Calculated properties

* YCu2 [Imma], (112) surface: DFT-r2SCAN surface energy 1.4 J m⁻²
* wurtzite lithium bromide: a calculation of effective masses (r2SCAN on HSE06's structure, without spin-orbit coupling) energy separation to the next band at the valence band maximum 0.07 eV
* FeSeO4 [Cmcm]: r2SCAN+U atomic volume 13 Å^3/atom
* cherepanovite (rhodium monoarsenide): linear response in r2SCAN λe-ph 0.44
* Ce2AlVO6 [P2_1/c, monoclinic]: r2SCAN+U atomic volume 11 Å^3/atom
* Zn2GeTe4 [I-42m, tetragonal]: DFT-r2SCAN atomic volume 31 Å^3/atom
* Sr2TeF2 [I4/mmm], (102) surface: DFT-r2SCAN surface energy 0.6 J m⁻²
* Ba2ThO4 [Pbam]: HSE06, with r2SCAN's spin-orbit correction calculated photodiode band gap 4.32 eV